hexagonal YRh<sub>3</sub> in P6<sub>3</sub>/mmc, after r2SCAN structural relaxation
functional: DFT (r2SCAN)
areal ballistic conductance for transport normal to the (0001) plane: 0.462 ×10¹⁵ S/m²
areal ballistic conductance for transport normal to the (10-10) plane: 0.588 ×10¹⁵ S/m²
areal ballistic conductance for transport normal to the (11-20) plane: 0.612 ×10¹⁵ S/m²
areal ballistic conductance for transport normal to the (10-11) plane: 0.589 ×10¹⁵ S/m²

rutile NbO<sub>2</sub> in P4<sub>2</sub>/mnm, after r2SCAN structural relaxation
functional: hybrid DFT (HSE06)
remark: the lattice has imaginary phonons at 295 K in one or more functionals
areal ballistic conductance for transport normal to the (001) plane: 0.799 ×10¹⁵ S/m²
areal ballistic conductance for transport normal to the (100) plane: 0.277 ×10¹⁵ S/m²
areal ballistic conductance for transport normal to the (110) plane: 0.277 ×10¹⁵ S/m²
areal ballistic conductance for transport normal to the (101) plane: 0.726 ×10¹⁵ S/m²
areal ballistic conductance for transport normal to the (111) plane: 0.679 ×10¹⁵ S/m²